First-principles data

compound  space group  case  theory  surface energy [J/m²]
Na5Cl3Br2  C2/m  (001) surface, 12.8 Å film  PBEsol  0.22